Simulation summary

compound; space group; system; measured; functional; remark; result
ordered In0.5Sc0.5N; I-42d, #122; -; -; PET-MAD-S 1.6+D3(BJ) (machine-learned potential); -; "Voigt–Reuss–Hill shear modulus 48.16 GPa; Young's modulus (Voigt–Reuss–Hill average) 129.4 GPa; stiffness matrix element C11 170.2 GPa; stiffness matrix element C12 120.6 GPa; stiffness matrix element C13 122.2 GPa; stiffness matrix element C33 175.0 GPa"
Pb3Se2Te; P-3m1, #164; -; -; PBEsol; -; "lattice parameter a 4.395 Å; unit-cell edge length c 10.76 Å; density ρ 8.373 g/cc; mean nearest-neighbour (NN) spacing 3.083 Å"
Ru2Si; P-62m, #189; -; -; rMS-RPBEl; -; ΔHf -0.31 eV per atom
BaAgCuZn; R3m, #160; -; -; r2SCAN; -; computed bandgap energy 0.00 eV
La4Te2Se2HF3; Cm, #8; -; -; PET-MAD-S 1.6 (machine-learned potential); -; atomic volume 22.6 Å³/atom
AlB2N2P; I-4m2, #119; -; -; WC; -; directionally averaged hole effective mass (harmonic mean) 0.392 m_0
VIr3; Pm-3m; at 3 GPa; -; HSE12+SOC; -; computed bandgap energy 0.00 eV
ordered PbSe0.8Te0.2; C2/m, #12; +0.75% [001] uniaxial strain; -; SevenNet-0 (machine-learned potential); -; "strain energy 0.164 meV/atom; σ_uniaxial (tensile > 0) 0.222 GPa"
K2SrZn2S4; C2/m, #12; -; -; r2SCAN; -; conduction-band effective mass 0.31 m_0
VClBr3; Pmn21, #31; -; -; rVV10; -; atomic volume 31.4 Å³/atom
Sn3O4; Pbam, #55; -; -; PBEsol; -; computed direct band gap 0.984 eV
rutile SnO2; -; -; formation enthalpy = -577.6 kJ/mol (298 K); PBEsol; -; ΔHf -1.74 eV per atom
TaTi2SiC4; P3m1, #156; -0.8% [0001] uniaxial strain; -; PBEsol; without LO-TO splitting; highest Γ-point phonon frequency 755 cm^-1
Al6SbAsTe4; C2/m, #12; -; -; PET-MAD-S 1.6 (machine-learned potential); -; bulk modulus B 65 GPa
TiBiS2; P-6m2, #187; in the TiBiSe2 lattice; -; LDA; -; magnetization M 0.00 μB/atom
Co2Ni3Cu; P4/mmm, #123; -; -; HSE06; -; computed bandgap energy 0.00 eV